Ga2Al2Sb3P in Pm by PBEsol+D3(BJ) (remark: doubtful: it includes the strain energy of another functional's geometry) -> mixing energy relative to GaAlSb2 and GaAlP2 in the R3m structure 36.01 meV per atom